{"formula": "Ba-Au compound BaAu", "sg": "#62", "case": "(100) surface plane, 12.4 Å thick film", "xc": "HSE", "computed bandgap energy [eV]": 0.00}
{"formula": "Pb4CdS5 (lead cadmium sulfide)", "sg": "#71", "case": "(100) surface plane, 8.2 Å thick film", "xc": "HSE12s", "computed bandgap energy [eV]": 2.06}
{"formula": "AgMnBr3 (silver manganese bromide)", "sg": "#12", "case": "(110) surface plane, 11.5 Å thick film", "xc": "r²SCAN", "computed bandgap energy [eV]": 2.84}
{"formula": "La3N2S(11-20) slab", "sg": "#164", "case": "7.6 Å thick film", "xc": "HSE", "computed bandgap energy [eV]": 0.00}
{"formula": "Sc-Rh-Pt-Sn compound ScRhPtSn", "sg": "#119", "case": "(100) surface plane, 8.4 Å thick film", "xc": "HSE", "computed bandgap energy [eV]": 0.00}
{"formula": "Ag-Cu-Al compound Ag4CuAl3", "sg": "#10", "case": "(110) surface plane, 9.8 Å thick film", "xc": "N12", "computed bandgap energy [eV]": 0.00}
{"formula": "In4AlP3Sb2", "sg": "Imm2", "xc": "GW (G₀W₀@HSE06)", "computed bandgap energy [eV]": 1.06}
{"formula": "V2Ru", "case": "(0001) film, about 13 Å thick ({111} on the underlying cubic axes), with Ta for the outermost V", "xc": "HISS", "computed bandgap energy [eV]": 0.00}
{"formula": "KMnO4 (potassium manganese oxide)", "sg": "#62", "case": "(001) surface plane, 11.1 Å thick film", "xc": "HISS", "computed bandgap energy [eV]": 3.94}
{"formula": "HfTi5Te18 (hafnium titanium telluride)", "sg": "#1", "xc": "HSE12s", "computed bandgap energy [eV]": 0.00}
{"formula": "La6GaSn2", "sg": "P-62m", "case": "(10-10) surface, 7.1 Å film", "xc": "HSE", "computed bandgap energy [eV]": 0.00}
{"formula": "Mn-Ru-Al compound MnRu5Al4", "sg": "#123", "xc": "PBEsol+DMFT", "computed bandgap energy [eV]": 0.00}